First-principles data

compound, symmetry, case, theory, remark, result, measured
SrCaZrTiO₆, "P4/n, no. 85", +1.2% [110] uniaxial strain, DFT-PBE, -, c 8.097 angstrom; density ρ 4.663 g cm⁻³; mean nearest-neighbour distance 2.098 angstrom; shortest Sr nearest-neighbour distance 2.595 angstrom; longest Sr–X distance (X = first-shell neighbor) 2.828 angstrom; average lateral strain -0.240 %, -
NbMoS₃Se, "P3m1, no. 156", -2.4% isotropic strain within the (101̄0) plane, rev-vdW-DF2, -, c 12.03 angstrom; density ρ 5.479 g cm⁻³; mean nearest-neighbour distance 2.449 angstrom; shortest Se nearest-neighbour distance 2.529 angstrom; longest Se–X distance (X = first-shell neighbor) 2.550 angstrom; perpendicular strain ε_⊥ along the (101̄0) normal 0.857 %, -
anatase (titanium(IV) oxide), -, -0.8% isotropic strain within the (100) plane, DFT (r2SCAN), -, c 9.513 angstrom; density ρ 3.896 g cm⁻³; mean nearest-neighbour distance 1.929 angstrom; shortest O nearest-neighbour distance 1.922 angstrom; longest O–X distance (X = first-shell neighbor) 1.996 angstrom; perpendicular strain ε_⊥ along the (100) normal 0.645 %, "unstrained TiO2 (anatase, I41/amd): a = 3.785, c = 9.513 Å (powder, diffraction database), density = 3830 kg/m³"
SnGe₂Si₂, "R3m, no. 160", -3.6% isotropic strain within the (0001) plane, DFT-PBE, doubtful: this method may have relaxed the cell to another structure than the given one, c 54.13 angstrom; density ρ 4.413 g cm⁻³; mean nearest-neighbour distance 2.469 angstrom; shortest Sn nearest-neighbour distance 2.678 angstrom; longest Sn–X distance (X = first-shell neighbor) 3.028 angstrom; perpendicular strain ε_⊥ along the (0001) normal 5.856 %, -
Si2CGe, I-42d, -0.75% biaxial strain in the (100) plane, DFT-PBEsol, -, c 9.547 angstrom; density ρ 3.956 g cm⁻³; mean nearest-neighbour distance 2.040 angstrom; shortest Ge nearest-neighbour distance 2.358 angstrom; longest Ge–X distance (X = first-shell neighbor) 2.360 angstrom; perpendicular strain ε_⊥ along the (100) normal 0.562 %, -
Pb₅S₂Se₃, "R3̄m, no. 166", +0.5% [112̄0] uniaxial strain, DFT-PBE, -, c 53.02 angstrom; density ρ 7.685 g cm⁻³; mean nearest-neighbour distance 3.056 angstrom; shortest Pb nearest-neighbour distance 3.017 angstrom; longest Pb–X distance (X = first-shell neighbor) 3.102 angstrom; average lateral strain -0.152 %, -
Zr₂HF, "P4̄m2, no. 115", 6 GPa, DFT-PBE, doubtful, c 5.438 angstrom, -
LuYAl₂O₆, "R32, no. 155", +1.5% isotropic strain within the (101̄0) plane, DFT-PBEsol, -, c 12.74 angstrom, -
CoNiSi₄, "P4/mmm, no. 123", -0.8% [100] uniaxial strain, DFT-PBEsol, -, c 5.365 angstrom; density ρ 5.053 g cm⁻³; mean nearest-neighbour distance 2.297 angstrom; shortest Co nearest-neighbour distance 2.290 angstrom; longest Co–X distance (X = first-shell neighbor) 2.297 angstrom; average lateral strain 0.227 %, -
TiSiO4, P-4m2, at 5 GPa, DFT-PBEsol, doubtful, c 5.371 angstrom, -
LaScAl₂O₆, "P3̄m1, no. 164", +0.5% isotropic strain within the (101̄0) plane, DFT-PBE, -, c 11.60 angstrom; density ρ 4.560 g cm⁻³; mean nearest-neighbour distance 1.947 angstrom; shortest La nearest-neighbour distance 2.363 angstrom; longest La–X distance (X = first-shell neighbor) 2.364 angstrom; perpendicular strain ε_⊥ along the (101̄0) normal -0.619 %, -
LaYAl2O6, I-42m, +1% biaxial strain in the (100) plane, DFT-PBEsol, -, c 7.613 angstrom; density ρ 5.939 g cm⁻³; mean nearest-neighbour distance 2.002 angstrom; shortest O nearest-neighbour distance 1.898 angstrom; longest O–X distance (X = first-shell neighbor) 1.909 angstrom; perpendicular strain ε_⊥ along the (100) normal -0.628 %, -
CrCl3, P3212, -, rVV10, doubtful: the cell's symmetry or starting geometry may have kept it from a lower structure, c 18.49 angstrom; density ρ 2.732 g cm⁻³, "a = 6, c = 17.3 Å (hexagonal CrCl3 type); CrCl3 (hexagonal): density = 2.87 g/cm³ (298 K)"
HgZn4S5, R3m, -1% uniaxial strain along [1-100], DFT-PBEsol, -, c 47.76 angstrom; density ρ 5.093 g cm⁻³; mean nearest-neighbour distance 2.334 angstrom; shortest Zn nearest-neighbour distance 2.303 angstrom; longest Zn–X distance (X = first-shell neighbor) 2.342 angstrom; average lateral strain 0.311 %, -
niccolite (nickel monoarsenide), -, +0.75% [112̄0] uniaxial strain, DFT-PBE, -, c 5.040 angstrom; density ρ 7.611 g cm⁻³; mean nearest-neighbour distance 2.455 angstrom; shortest As nearest-neighbour distance 2.455 angstrom; longest As–X distance (X = first-shell neighbor) 2.459 angstrom; average lateral strain -0.277 %, "unstrained NiAs (NiAs type, P63/mmc): a = 3.61, c = 5.03 Å; unstrained NiAs (nickeline, P63/mmc): density = 7.79 g/cm³"
MoSiC₂, "R3m, no. 160", +1.2% isotropic strain within the (101̄0) plane, DFT-PBE, -, c 16.97 angstrom; density ρ 5.158 g cm⁻³; mean nearest-neighbour distance 1.944 angstrom; shortest C nearest-neighbour distance 1.878 angstrom; longest C–X distance (X = first-shell neighbor) 2.036 angstrom; perpendicular strain ε_⊥ along the (101̄0) normal -0.812 %, -